Formula; Case; Method; Remark; Isotropic ²⁹Si hyperfine coupling a [MHz]; Axial ²⁹Si hyperfine coupling b (A∥ = a + 2b) [MHz]
diamond cubic Si; iridium interstitial, charge 0, spin 1/2, about Cs symmetry, nucleus: Si with 4 Si at 2.33 to 2.52 Å and 1 Ir at 2.44 Å, 3.96 Å from the atom with the most spin, mean of 2 alike; DD-PBE0 on HSE06 geometries; the isotropic part lacks core polarization; 3.76; -2.75